{"formula": "pristine W(110)", "case": "surface W atom (bonded to 10 W, and to O of the adsorbate; 0.1 Å above the adsorbate-free surface's top heavy atom; one of 2 alike) beside reacted MoO2Cl2 (split into ClMoO2 (on W) and Cl (on W)), adsorbed at an areal density of 0.88/nm²", "xc": "r2SCAN ΔSCF on r2SCAN+rVV10 geometries", "remark": "its lab check passed, but had no case like this; other products may be lower", "W 4f7/2 binding energy (referenced to the Fermi level, calibrated to one measured line) [eV]": 31.49, "W 4f7/2 CLS relative to the substrate component [eV]": 0.10, "W 4f7/2 CLS in the initial-state approximation, relative to the substrate peak [eV]": 0.17, "ΔBE_final(W 4f7/2) vs. substrate peak [eV]": -0.07}